When palladium interstitial in amorphous Si₃N₄ (average of the lowest-energy sites of the cells) is calculated with PBEsol on r2SCAN geometries (remark: not checked against measurements; a learned potential made the glass; the guest binds to a flaw of the glass in some cells; charge or spin leaves the guest in some cells), the charge-state transition level (0/−1) referenced to the VBM is 2.09 eV.

When Si on the Ga site adjacent to Si on the Ga site (Si_Ga–Si_Ga) in GaP (gallium phosphide) (charge 0, atom: P with 2 Si at 2.25 to 2.28 Å and 2 Ga at 2.39 Å, 2.3 Å from the defect) is calculated with HSE06 ΔSCF on r2SCAN geometries (remark: such values missed their lab check, which had only other elements; one k-point can split like atoms by about 0.3 eV), the P 2p core-level shift (CLS) referenced to the ideal bulk crystal is 0.29 eV.

When Ge on Al's site next to a vacancy of O in α-Al2O3 (R-3c) (net spin 1 μB at charge -2 and 0 μB at charge -3) is calculated with DD-r2SCAN (remark: the same atoms are lower as another defect; a lower electronic state was found; such values missed their lab check), the FWHM at 0 K of the luminescence from hole capture by a centre of charge -3 is 0.64 eV.

When Zn on Ga's site with added H near the interface of Al2O3 on cation-terminated In0.5Ga0.5As(001) (d = 3.4 Å into In₀.₅Ga₀.₅As, measured from interface 1 (Al₂O₃ on the upper, cation-terminated (001) face of In₀.₅Ga₀.₅As)) is calculated with HISS (remark: one site in one model; not checked against measurements), the passivation energy ΔE_pass w.r.t. molecular H₂ at E_F − E_VBM = E_g/2 in In₀.₅Ga₀.₅As (< 0 if exothermic) is 0.12 eV.

We ran r2SCAN+rVV10 on the reaction Sn* + 2 B(CH3)3(g) → [2 B in Sn's place, with 2 CH3 adsorbed]* + Sn(CH3)4(g) at a top Sn atom (originally bonded to 5 O) on pristine rutile SnO₂(110) (periodic surface cell, 1.29 nm² in area) (remark: not checked against measurements; a state may be metastable; sensitive to the slab's thickness) and found that its reaction energy of the conversion is -3.25 eV.

We ran HISS on Be on the Ga site adjacent to a Ga-site vacancy (Be_Ga–V_Ga) in GaN (gallium nitride) (N↑ − N↓ equivalent to 2 μB at q = +2 and 1 μB at q = +1) (remark: the same atoms are lower as another defect; such values missed their lab check) and found that its emission FWHM at 0 K for electron capture in charge state +2 is 0.45 eV.

We ran rev-vdW-DF2 on the band of the scissor of BH2 bonded to Ge (one mode per cell) at the reacting site after the step BH3(g) → BH2* + H* (at two bonded surface atoms (bare Ge and bare Ge)) on otherwise H-terminated Si(110) (computational cell 1.3 nm² in area) (remark: the product may have lower forms) and found that its ω_harm is 1085 cm⁻¹.

When NO adsorbed on Rh(111) precovered with 1.3 hfac per nm² (1.57 nm² cell, hfac: hexafluoroacetylacetonate) is calculated with RPBE//rev-vdW-DF2 (remark: the same calculation in rev-vdW-DF2 missed its lab check on clean surfaces), the adsorption energy E_ads (negative = bound) is -1.91 eV.

We ran r2SCAN+rVV10 on layered hexagonal (held flat) ZnO with Na on 16.7% of the cation sites and Y on 16.7% of the cation sites (stress-free, one quasi-random Zn32Na8Y8O48 cell) and found that its mean net Bader charge of Zn is 1.28 e, its mean net Bader charge of Na is 0.85 e, its mean net Bader charge of Y is 2.16 e and its mean net Bader charge of O is -1.36 e.

When the reaction O-H* + O-GeF3* → (O)2GeF2* + HF (later ligand exchange; following O-H* + GeF4 → O-GeF3* + HF; the grafted Ge is bonded to one O and one OH of the surface) on amorphous SiO2 with 4.1 OH per nm² (1.45 nm² cell) is calculated with rev-vdW-DF2//r2SCAN+rVV10 (remark: not checked against measurements; one patch of a glass that a learned potential made), the reaction energy ΔE_r to the isolated products is 0.56 eV, the surface reaction energy excluding product desorption is 0.42 eV and the product desorption energy is 0.14 eV.

We ran HSE06 on r2SCAN geometries on an O atom (bonded to 2 Ga and 1 Zn; 2.56 Å from the defect) at an O vacancy holding one H (charge +1; as H on metal; the missing O was bonded to 1 In, 2 Ga and 1 Zn; nearest metals Ga at 2.0 Å, Zn at 2.1 Å, In at 2.3 Å, Ga at 2.4 Å and Ga at 3.4 Å) in amorphous In-Ga-Zn-O (In:Ga:Zn = 2:3:1) (remark: such values missed their lab check; a learned potential made the glass; includes a lasting rearrangement of the glass; the sign means little, as η is near 1) and found that its ¹⁷O quadrupole coupling constant (C_Q) is -4.47 MHz.

We ran DD-RSH-CAM on B on the La site (B_La) in hexagonal lanthanum oxide (remark: this charge state isn't settled) and found that its nearest-neighbor B-O distance (charge state +4) is 1.37 Å, its boron displacement from the lattice site in the +4 charge state is 1.30 Å, its nearest-neighbor B-O distance (charge state +3) is 1.36 Å, its boron displacement from the lattice site in the +3 charge state is 1.27 Å, its nearest-neighbor B-O distance (charge state +2) is 1.37 Å and its boron displacement from the lattice site in the +2 charge state is 1.28 Å.

We ran r2SCAN on r2SCAN+rVV10 geometries on a freestanding (211)-oriented antipolar Pbca ZrO₂ thin film with a thickness of 5 cation layers (3 adsorbed HF per face per 91 Å² surface unit cell, indices based on a 10.1 × 5.3 × 5.1 Å unit cell) (remark: not checked against measurements) and found that its γ_surf (mean of both faces, relative to the crystal and free HF at 0 K) is 0.2 J m-2, its formation energy relative to monoclinic P21/c bulk and gas-phase HF at 0 K is 94.6 meV per cation, its bulk energy of the parent phase with respect to monoclinic P21/c bulk is 39.8 meV per cation and its average adsorption energy E_ads per HF molecule, referenced to the clean slab (negative if favourable) is -1.991 eV.

We ran LC-ωPBE-D3(BJ)/SMD//B3LYP-D4 on Si–N bond cleavage by aqueous OH⁻ in the silicon nitride cluster model SiF₃-NHSiH₃ (with 4 extra explicit water molecules and 1 M etchant, via an associative route) (remark: this method missed its lab check; the change with temperature is unreliable; ωB97M-V's Si-N barriers are far below those from measured etch rates) and found that its log10 of the pseudo-first-order Eyring rate constant per bond in s⁻¹ at 80 °C and 1 mol/L etchant is 4.7.

We ran ωB97M-V/SMD//B3LYP-D4 on Si-Si bond breaking by aqueous HF in the presence of acetic acid for silicon modeled as a SiH(SiH₃)₂-SiH₃ cluster (3 additional explicit water molecules, 1 M preassociated etchant, associative pathway) (remark: this method missed its lab check) and found that its reactant complex (RC) electronic energy relative to infinitely separated reactants is -23.3 kJ mol⁻¹.

We ran LAK on r2SCAN geometries on an O atom (bonded to 2 Ga and 1 Zn; 3.55 Å from the defect) at an O vacancy holding one H (charge -1; as H on metal; the missing O was bonded to 1 In, 1 Ga and 1 Zn; nearest metals Ga at 1.5 Å, In at 1.8 Å, Zn at 2.3 Å, In at 3.4 Å and Ga at 3.6 Å) in amorphous In-Ga-Zn oxide (In:Ga:Zn = 1:4:1) (remark: such values missed their lab check; a learned potential made the glass; metals trap two of the electrons, and in HSE06 such forms are almost never as stable as charge +1) and found that its ¹⁷O quadrupole coupling constant (C_Q) is 5.76 MHz.